Computed values

r²SCAN run on arsenic vacancy (V_As) close to the interface of indium-terminated InAs(001) with Al2O3, site 5.1 Å inside InAs from interface 1, where the upper (001) face of InAs, terminated by cations, meets Al2O3, with 4 In nearest neighbours (remark: one site in one model; one charge is only metastable; the same calculation in HSE06 missed its lab check) finished: energy of the +1/0 transition level relative to the valence-band edge of InAs = 0.51 eV, energy of the +1/-1 transition level relative to the valence-band edge of InAs = 0.39 eV, energy of the 0/-1 transition level relative to the valence-band edge of InAs = 0.28 eV, energy of the -1/-2 transition level relative to the valence-band edge of InAs = 0.86 eV